When sillenite Bi12TiO20 is calculated with r²SCAN, the fraction of the positive contribution to thermal expansion canceled by modes with negative Grüneisen parameters at room temperature (r2SCAN) is 0.00 %.
When HgGa2O4 [Fd-3m] is calculated with evGW0 from r²SCAN, the evGW0 direct band gap is 2.63 eV.